First-principles data

PBEsol gives Nb2CoRh (space group C2/m) (remark: doubtful: the cell and its end members may not have kept one structure) a formation energy referenced to the Pmma phases of NbRh and NbCo of 33.55 meV per atom.